{"compound": "La in place of Al at the 180° domain wall on (21-30) in wurtzite AlN", "system": "an IDB* with a kink every 2½ cells, whose step moves those kinks, charge 0, one defect per 82 Å² of wall", "method": "r2SCAN+rVV10", "remark": "not checked against measurements", "domain-wall step barrier through the defect, easier direction [eV]": 0.724, "domain-wall step barrier through the defect, harder direction [eV]": 0.794, "overall barrier to wall passage through the defect, lower-barrier direction [eV]": 1.238, "E_a for domain-wall motion past the defect (overall, hard direction) [eV]": 1.276, "intrinsic domain-wall motion barrier (no defect) for the same wall area [eV]": 1.025}
{"compound": "clean TiN(100) vs. amorphous Si3N4 (4.3 NH2/nm², 4.3 NH/nm²)", "system": "initial uptake of (2,4-dimethylpentadienyl)(ethylcyclopentadienyl)ruthenium after the inhibitor acetylacetone (enol) (100 Pa; a layer with a one-molecule gap in each cell wherever it stays), gas-phase precursor at a pressure of 10 Pa", "method": "transition-state theory on rev-vdW-DF2//r2SCAN+rVV10 (no better than guessing on published processes)", "remark": "this method missed its lab check on sticking probabilities; first steps on ideal surfaces, not a film's selectivity; one patch of a glass that a learned potential made; the slab has a lower form; this approach missed its lab check on selectivity; uptake on Si3N4 may be too low; uptake on TiN(100) may be too low", "log₁₀(r(TiN(100))/r(Si3N4)), T = 250 °C": -38.7, "log₁₀(r(TiN(100))/r(Si3N4)), T = 350 °C": -33.5}
{"compound": "(H2)_i in a-InGaO (In:Ga = 3:1)", "system": "relative to H2 in the gas phase, for E_F at the conduction band minimum", "method": "r2SCAN", "remark": "a learned potential made the glass; not checked against measurements", "formation energy SD across sites bordering voids (H2 undissociated, charge state 0) [eV]": 0.07}
{"compound": "bare Cu(111)", "system": "reaction Hf(NEtMe)4 → C12H31HfN4* + H* (by C-H scission; Hf(NEtMe)4 = tetrakis(ethylmethylamido)hafnium) at a full inhibitor layer of 3-hexyne (bound by hexyne → C6H9* + ½ H2; 2.7 per nm²), 1.48 nm² cell, gas at 10 Pa", "method": "transition-state theory on rev-vdW-DF2//r2SCAN+rVV10", "remark": "not checked against measurements; an unconfirmed saddle; the inhibitors move aside, over an unknown barrier; with estimated vibrations", "Arrhenius activation energy referenced to the adsorbed state at 250 °C [eV]": 1.45, "base-10 logarithm of the unimolecular rate constant from the adsorbed state in s⁻¹ at 250 °C": -1.5, "log10 of the reactive sticking coefficient at 250 °C": -16.6}
{"compound": "bare Si(100), with buckled dimers (p(2×2))", "system": "reaction BCl3 → BCl2* + Cl* (dissociative adsorption), in-plane supercell area of 1.18 nm²", "method": "RPBE//r2SCAN+rVV10", "remark": "not checked against measurements", "reaction energy ΔE_r with respect to the isolated reactants [eV]": -1.30, "reaction energy (from the separated reactants to the product, at the best site found) [eV]": -1.57}
{"compound": "cleavage of the Ge-H bond in GeH(GeH3)(OH)-H (Ge cluster model) by aqueous HF2⁻", "system": "reactants plus 3 explicit H2O, etchant conc. 1 M, direct non-adduct route", "method": "PBE0-D3(BJ)/SMD//B3LYP-D4", "remark": "this method missed its lab check; ωB97M-V's barriers for Ge and SiGe are far above those from measured etch rates", "Gibbs free energy barrier at 25 °C (largest rise from the reactants or any preceding minimum) [kJ/mol]": 115.6, "lg(k/s⁻¹) per bond from Eyring theory at 25 °C and c(etchant) = 1 mol/L": -7.5}
{"compound": "gas-phase ion-pair formation e⁻ + BH2Ph → BHPh⁺ + H⁻ + e⁻", "method": "r2SCAN-D4//ωB97X-D3(BJ)", "remark": "not checked against measurements", "thermochemical reaction threshold ΔE(0 K) [eV]": 10.19}
{"compound": "adsorbed SiClN(CH3)2 on Si-terminated tetragonal WSi2(112)", "method": "rev-vdW-DF2", "net Bader charge of the adsorbate [e]": -0.34, "adsorption-induced work function shift Δφ for a surface area of 1.24 nm² per adsorbate [eV]": -0.67, "maximum harmonic vibrational wavenumber of the adsorbate [1/cm]": 3031}
{"compound": "freestanding (11-20)-oriented film of wurtzite AlN (P63mc, 7 cation layers thick)", "system": "no adsorbates", "method": "r2SCAN+rVV10", "remark": "not checked against measurements", "mean effective coordination number CN_eff for cation plane 1 from the top surface and its counterpart from the bottom surface": 3.0, "mean effective coordination number CN_eff for cation plane 2 from the top surface and its counterpart from the bottom surface": 4.0, "mean effective coordination number CN_eff for cation plane 3 from the top surface and its counterpart from the bottom surface": 4.0, "mean effective coordination number CN_eff for cation plane 4 from the top surface and its counterpart from the bottom surface": 4.0}
{"compound": "Cl-loss channel forming Hf(CF3)Cl2⁻ in DEA to gaseous Hf(CF3)Cl3", "method": "B2GP-PLYP-D3(BJ)//ωB97X-D3(BJ)", "remark": "not checked against measurements", "thermochemical reaction threshold ΔE(0 K) [eV]": 3.90}
{"compound": "alpha-quartz SiO2", "space_group": "P3221", "system": "C on O's site next to interstitial F, charge -1, atom: F with 1 C at 1.46 Å, part of the defect", "method": "PBEsol ΔSCF on r2SCAN geometries", "remark": "such values missed their lab check, which had only other elements", "F 1s BE shift referenced to the fluorine-on-oxygen defect with charge +1 [eV]": -6.14}
{"compound": "diffusion of the Cu self-interstitial along the (211) twin boundary in θ-CuAl2", "method": "PBEsol", "remark": "not checked against measurements", "migration barrier E_m, [01-1] direction [eV]": 1.19, "E_m (in-plane, ⊥ [01-1]) [eV]": 1.19, "excess migration barrier over bulk for the easiest direction [eV]": 0.51, "migration barrier in the easiest direction minus the bulk's, plus the segregation energy [eV]": -0.27}